Computed values

optB88-vdW run on WAu in Pm-3m, (110) surface, 9.0 Å film finished: density of states within about 0.2 eV of the Fermi energy = 1.181 states/eV per atom
DFT-LDA run on Ga6N2P3As in P3m1, neutral N vacancy (V_N) (site 1 of 2), 36-atom cell, from the pure elements (remark: doubtful: it includes the strain energy of another functional's geometry) finished: defect formation enthalpy ΔHf = 1.62 eV
r2SCAN meta-GGA run on ScCo4Sb2 in P4_2/mnm finished: unit cell dimension a = 7.306 Å, lattice parameter c = 4.106 Å, density ρ = 7.943 g/cc, mean distance to the closest neighbouring atom = 2.514 Å, shortest interatomic distance = 2.383 Å
vdW-DF-C09 run on auricupride (AuCu3), Mg-on-Cu substitution (Mg_Cu), 16.7% Mg finished: density of states within about 0.4 eV of the Fermi energy = 0.293 states/eV per atom